According to r²SCAN molecular dynamics, the recoil ejection of HCl from the surface of SiO2(0001) (α-quartz) with 9.7 geminal silanols/nm², post-modified with 4.2 HCl/nm² (kick along the outward normal to the group HCl as a whole, which has no covalent bonds to the surface and whose H lies 0.93 Å below the highest atom, 1.44 nm² cell at 0 K, one trajectory after a recoil of 0.381 eV) (remark: may be off, as the trajectory didn't conserve energy well) has a net restoring force F acting on the recoiling HCl at 314.8 fs of 0.08 eV/Å and a net restoring force F acting on the recoiling HCl at 383.8 fs of 0.07 eV/Å.